Simulation summary

[RPBE] AlN (P63mc, No. 186), wurtzite, (10-10)[0001] shear, all other stress components relaxed (remark: the same calculation in r2SCAN missed its lab check; in r2SCAN an instability sets in before the peak): ideal shear strength (first peak of the true stress) = 27.2 GPa